DFT results

* NbSe₅, Te on the Se site (next to 1 Nb and 2 Se) in a sheet, site fraction 1/30: HSE06 mean density of states in a window of roughly ±0.4 eV centred on EF 0.147 states/eV per atom
* Hf₃Zr₃TiN₇ [I4mm], C on the N site (site 5 of 7), 14.3% C-doped: optB86b-vdW mean density of states in a window of roughly ±0.4 eV centred on EF 0.333 states/eV per atom
* In₆GaSn₂ [C2/m], neutral Sn vacancy, 27-site supercell: HISS mean density of states in a window of roughly ±0.4 eV centred on EF 0.415 states/eV per atom
* Ti₈In₂C₃N₃ [P3̄m1], W on the Ti site (next to 6 C), 12.5% W-doped: HSE06 mean density of states in a window of roughly ±0.4 eV centred on EF 0.312 states/eV per atom